First-principles data

Cl(ads) on bare Pt(111), atomic adsorption, 0.94 adsorbates per nm² / vdW-DF2 / shortest bond from adsorbate Cl to surface Pt 2.60 Å